formula & case & theory & remark & result \\
\hline
bare Ru(0001) surface & N atom (bonded to 2 C, and to Ru of the surface) of intact adsorbed imidazole, adsorbed at an areal density of 0.99/nm² & r²SCAN ΔSCF on r²SCAN+rVV10 geometries & its lab check passed, but had no case like this & N 1s core-level binding energy (CLBE, Fermi-level reference, aligned to one measured peak) 398.11 eV \\
(0001) surface of β-Si3N4 with NH2 and NH coverages of 6.0 and 6.0 nm⁻² & N atom (in C6H20N4Ta; bonded to 2 C and Ta; one of 3 alike) of the adsorbed product of the step N-Ta(NMe2)4* + NH3 → N-Ta(NH2)(NMe2)3* + HNMe2 (earlier: Ta(NMe2)5 binds at N-H and loses NMe2 as HNMe2), adsorbed at an areal density of 0.67/nm² & r²SCAN ΔSCF on r²SCAN+rVV10 geometries & its lab check passed, but had no case like this; the product may have lower forms & N 1s core-level binding energy (CLBE, from the surface's pre-adsorption vacuum level, aligned to one measured peak) 401.97 eV; N 1s chemical shift referenced to the substrate's own N 1s line 1.55 eV; N 1s initial-state shift vs. the substrate line 1.38 eV; N 1s final-state shift vs. the substrate line 0.17 eV \\
α-cristobalite SiO2(101) with 4.9 single silanols per nm² & N atom (in C10H24N3W; bonded to C and W; one of 2 alike) of the adsorbed product of the step O-H* + W(NtBu)2(NMe2)2 → O-W(NtBu)2(NMe2)* + HNMe2, coverage 0.61 per nm² & PBEsol ΔSCF on r²SCAN+rVV10 geometries & its lab check passed, but had no case like this; the product may have lower forms & N 1s core-level binding energy (CLBE, from the surface's pre-adsorption vacuum level, aligned to one measured peak) 402.81 eV \\
hydroxylated monoclinic HfO2(-111), with 2.3 terminal OH and 2.3 bridging OH per nm² & N atom (bonded to 2 H and C, and to Hf of the surface; donating an H bond to O) of intact adsorbed BuNH2, coverage 0.76 per nm² & HSE06 ΔSCF on r²SCAN+rVV10 geometries & its lab check passed, but had no case like this & N 1s core-level binding energy (CLBE, from the surface's pre-adsorption vacuum level, aligned to one measured peak) 404.61 eV \\